Simulation summary

Task: estimate the rVV10 result for Mo$_{2}$V$_{2}$S$_{3}$Te$_{5}$ in P3m1.
Answer: bulk modulus 43 GPa

Task: estimate the DFT-r2SCAN result for Zr$_{2}$PtPd$_{3}$Si$_{4}$ in P$\bar{4}$m2.
Answer: bulk modulus 170 GPa

Task: estimate the DFT-HSE06 result for Pd5AuSn3 in P63/mcm.
Answer: bulk modulus 148 GPa

Q: What does MACE-MPA-0 (machine-learned potential) give for Mn6CN2 in P-31m (at 10 GPa)?
A: The bulk modulus is 214 GPa.

Q: What does PET-MAD-S 1.6 (machine-learned potential) give for GeSi$_{8}$C in R3m?
A: The bulk modulus is 97 GPa.

Task: estimate the PET-OMat-S (machine-learned potential) result for BaAgAl2 in R-3m.
Answer: bulk modulus 40 GPa

Q: What does DFT-PBEsol give for CaAu2 in P6/mmm?
A: The bulk modulus is 70 GPa.

Q: What does r2SCAN+rVV10 give for MnPtSe$_{4}$ in C2/m?
A: The bulk modulus is 38 GPa.

Q: What does MACE-MPA-0 (machine-learned potential) give for KNa$_{2}$AsO$_{4}$ in I$\bar{4}$2m?
A: The bulk modulus is 40 GPa.

Task: estimate the PET-OMat-S (machine-learned potential) result for BaPb$_{2}$Te$_{2}$Se in Immm.
Answer: bulk modulus 36 GPa

Task: estimate the DFT-PBEsol result for La$_{2}$NOCl in P3m1 (on the lattice of Ac2NOCl).
Answer: bulk modulus 34 GPa

Task: estimate the DFT-PBEsol result for TiNi$_{4}$Al$_{5}$ in P4/mmm.
Answer: bulk modulus 157 GPa

Task: estimate the DFT-r2SCAN result for CuSnSb$_{2}$ in I$\bar{4}$2d.
Answer: bulk modulus 54 GPa

Q: What does PET-MAD-S 1.6 (machine-learned potential) give for Rb$_{2}$AgLuF$_{6}$ in Fm$\bar{3}$m?
A: The bulk modulus is 45 GPa.

Q: What does HSEsol+SOC give for Ti2Au2AlTl in P-4m2?
A: The bulk modulus is 137 GPa.

Q: What does DFT-r2SCAN give for KAlTe2 in P42/m?
A: The bulk modulus is 6 GPa.

Task: estimate the DFT-HSE06 result for ordered Cd$_{0.75}$Hg$_{0.25}$Se in R3m.
Answer: bulk modulus 50 GPa

Q: What does DFT-r2SCAN give for La$_{2}$AlSi$_{2}$ in Immm?
A: The bulk modulus is 73 GPa.

Q: What does PET-OMat-S (machine-learned potential) give for Pb2Ge2SSe3 in Cmmm?
A: The bulk modulus is 51 GPa.

Task: estimate the DFT-HSE06 result for Sr$_{2}$CoGe in R3m (remark: doubtful: differences from other cells or methods may come from unequal k-meshes, smearings or other settings).
Answer: bulk modulus 24 GPa

Task: estimate the MACE-MPA-0 (machine-learned potential) result for Pt$_{4}$Fe$_{4}$Ga in I4/mmm.
Answer: bulk modulus 204 GPa

Task: estimate the MACE-MPA-0 (machine-learned potential) result for Ga3BP4 in Amm2.
Answer: bulk modulus 85 GPa

Q: What does PET-OMAD-S (machine-learned potential) give for Al$_{2}$B$_{2}$N$_{3}$As in R3m?
A: The bulk modulus is 188 GPa.

Q: What does DFT-PBEsol give for BaAg$_{2}$ZnPb in Imm2?
A: The bulk modulus is 53 GPa.

Task: estimate the DFT-r2SCAN result for MnFe$_{2}$ in Cmcm.
Answer: bulk modulus 322 GPa

Q: What does MACE-MPA-0 (machine-learned potential) give for BaOsPtO$_{6}$ in P$\bar{3}$1c?
A: The bulk modulus is 93 GPa.

Q: What does DFT-PBEsol give for BeCdSiO$_{4}$ in I$\bar{4}$ (on the lattice of BeCdGeO4)?
A: The bulk modulus is 92 GPa.

Q: What does rVV10 give for Sc2Se2Te in R3m?
A: The bulk modulus is 36 GPa.

Q: What does SevenNet-l3i5 (machine-learned potential) give for CoSnTe in P2$_{1}$/c?
A: The bulk modulus is 83 GPa.

Task: estimate the DFT-r2SCAN result for Mg$_{3}$BeN$_{2}$O in P4/mmm.
Answer: bulk modulus 137 GPa

Task: estimate the DFT-PBEsol result for CaPbCu4O6 in P21/m (remark: doubtful: the k-mesh, or the interpolation on it, may be too coarse).
Answer: bulk modulus 68 GPa

Q: What does DFT-HSE06 give for Cu$_{2}$In$_{2}$SnSb in R3m?
A: The bulk modulus is 66 GPa.